amorphous InGaZnO4, O atom (bonded to 3 In and 1 Zn; 3.75 Å from the defect) at interstitial H (charge +1; as a hydroxyl; nearest metals In at 2.5 Å, In at 2.7 Å, In at 2.7 Å, Ga at 2.7 Å and Ga at 2.8 Å) by r2SCAN (remark: not checked against measurements; a learned potential made the glass; without the cell's charged background, about 0.2 eV higher per unit of positive charge; with the core hole its sign may differ) -> O 1s binding energy shift in the initial-state approximation, relative to the O mean in the pristine film -0.26 eV, O 1s binding energy shift in the initial-state approximation, relative to the same atom without the defect 0.04 eV